We ran WC on Pb3Si3N8 (Pm) and found that its formation energy per atom is -0.1 eV/atom.
We ran DFT-PBE on paraelectric hexagonal ScMnO3 (remark: doubtful: it includes the strain energy of another functional's geometry) and found that its formation energy per atom is -2.6 eV/atom.
When ScAlO3 (Cm) is calculated with r2SCAN+rVV10 (remark: doubtful: it includes the strain energy of another functional's geometry), the formation energy per atom is -3.5 eV/atom.
We ran DFT-PBEsol on ordered In0.8Ga0.2Sb (R3m) and found that its formation energy per atom is -0.1 eV/atom.
We ran PBE+U on Na2CoSn2O6 (Fdd2) and found that its formation energy per atom is -1.8 eV/atom.
We ran MACE-MPA-0 (machine-learned potential) on the lead tin hafnium oxide PbSnHf2O6 (P4/mmm) and found that its formation energy per atom is -2.7 eV/atom.
When InGaAl2Se6 (R3) is calculated with WC, the formation energy per atom is -0.7 eV/atom.
When the Co-Cu compound CoCu (P-6m2) is calculated with DFT-PBE (remark: doubtful: it includes the strain energy of another functional's geometry), the formation energy per atom is 0.2 eV/atom.
When HfTiN2 (P4/nmm) is calculated with DFT-PBE, the formation energy per atom is -1.7 eV/atom.
When Ge2S2SeTe (P3m1) is calculated with DFT (LDA) (remark: doubtful: it includes the strain energy of another functional's geometry), the formation energy per atom is -0.2 eV/atom.
We ran SevenNet-l3i5 (machine-learned potential) on the Pd-Co-Ni compound PdCoNi6 (P4/mmm) and found that its formation energy per atom is 0.0 eV/atom.
When Ta2Nb2CN3 (C2/m) is calculated with DFT-PBEsol, the formation energy per atom is -1.2 eV/atom.
When CaSnMoO6 (P312) is calculated with DFT-PBEsol, the formation energy per atom is -2.2 eV/atom.
When nickel sulfarsenide (Immm) is calculated with DFT-PBE (remark: doubtful: it includes the strain energy of another functional's geometry), the formation energy per atom is 0.0 eV/atom.
When the cobalt platinum germanide CoPtGe3 (Pnma) is calculated with DFT-PBE, the formation energy per atom is -0.2 eV/atom.
We ran DFT-PBEsol on BaCa3O4 (C2/m) and found that its formation energy per atom is -2.9 eV/atom.